CsRbPb2Bi2(010) slab (space group Imm2), 14.0 Å film
functional: N12
ionization potential: 3.1 eV

Y3CuAg2 (space group P4/mmm)
functional: DFT (PBEsol)
remark: doubtful
density of states within about 0.4 eV of the Fermi level: 0.785 states/eV per atom